DFT results

formula; system; functional; remark; result
amorphous mixed oxide of indium, gallium and zinc in the atomic proportions 2:3:1; O atom (bonded to 2 In and 1 Ga at 1.85 to 2.19 Å), sample 3, generated by quenching, no defect introduced; r²SCAN with semicore states; "such values missed their lab check; a learned potential made the glass"; oxygen-17 quadrupolar coupling C_Q 5.84 MHz
rock-salt magnesium oxide; Ga_Mg-Ga_Mg complex, charge -1, spin 1/2, about C2h symmetry, nucleus: O with 5 Mg at 2.01 to 2.11 Å, 2.44 Å from the atom with the most spin, mean of 2 alike; r²SCAN on HSE06 geometries; "this charge is never the stable one; in a test radical the isotropic part was over 25% off the all-electron value"; "isotropic hyperfine interaction with the oxygen-17 nucleus -58.9 MHz; anisotropic ¹⁷O hyperfine coupling constant b (A∥ = a + 2b) -7.19 MHz"